## tetragonal AlB3N4 (space group P-4m2, no. 115), (001) in-plane biaxial strain of +1.2%
PBEsol on HSE06 bands + spin-orbit coupling results
mean mobility of electrons over crystal directions at 300 K: 538.5 cm² V⁻¹ s⁻¹
average electron mobility μe parallel to the strain plane at 300 K: 610.1 cm² V⁻¹ s⁻¹
electron mobility perpendicular to the strained plane at 300 K: 395.2 cm² V⁻¹ s⁻¹

## tetragonal Ga2GeTe (space group I-42d, no. 122), (001) in-plane biaxial strain of +1%
PBEsol+SOC results
calculated band gap Eg: 0.0 eV

## orthorhombic Pb3SeO4I2 (space group Amm2, no. 38)
r2SCAN+rVV10 results
enthalpy of formation: -1.1 eV atom⁻¹

## hexagonal V4InSiC2 (space group P-6m2, no. 187), at the lattice parameters of V4InGaC2
HSE03 results
electronic DOS in a window of about ±0.2 eV centered on the Fermi energy: 0.476 states/eV per atom

## monoclinic Ga2SeTe2 (space group Cc, no. 9), (010) in-plane biaxial strain of -1%
r2SCAN results
εs: 11

## monoclinic BaSr2NiO4 (space group C2/c, no. 15), at a pressure of 5 GPa
MACE-MPA-0+D3(BJ) (machine-learned potential) results
remark: without LO-TO splitting
maximum zone-center phonon frequency (no LO-TO splitting): 555 1/cm

## orthorhombic La2AlCd (space group Cmmm, no. 65)
vdW-DF3-opt2 results
electronic DOS in a window of about ±0.4 eV centered on the Fermi energy: 0.824 states/eV per atom

## orthorhombic Ti3Mn (space group Immm, no. 71), at a pressure of 1.5 GPa
PBEsol results
electronic DOS in a window of about ±0.2 eV centered on the Fermi energy: 0.944 states/eV per atom
avg. Fermi velocity vF: 2.740 10⁵ m/s